In experiments on Nb2AlC (P63/mmc), a = 3.1, c = 13.8 Å (MAX phase). Calculations on Nb2AlC MAX phase (P63/mmc) with vdW-DF2 yield a lattice constant a of 3.176 Å and a lattice constant c of 14.069 Å.